DFT results

At the r²SCAN level, a C vacancy near the interface of SiO2 on 4H-SiC(11-20) (5.3 Å into the 4H-SiC from interface 1, at a site bonded to 4 Si) (remark: one site in one model; the same calculation in HSE06 missed its lab check) shows a transition level above valence band of 4H-SiC (+2/+1) of 1.10 eV, a transition level above valence band of 4H-SiC (+1/0) of 1.31 eV and a transition level above valence band of 4H-SiC (0/-2) of 2.39 eV.